Computed values

Within HSE06 ΔSCF on r2SCAN+rVV10 geometries, a surface Hf atom (bonded to 6 O; 0.7 Å below the adsorbate-free surface's top heavy atom) beside intact adsorbed Mo(CO)6 on bare (001) surface of monoclinic HfO2 (coverage 0.95 per nm²) (remark: its lab check passed, but had no case like this; the surface is metastable, as it has a lower form; its calibration, in a metal, may not carry over; a bond of the surface opens; less sure for a transition metal in a compound) is found to have a Hf 4f7/2 core ionization energy (relative to the vacuum level of the surface with no adsorbate, calibrated using one experimental peak) of 21.65 eV.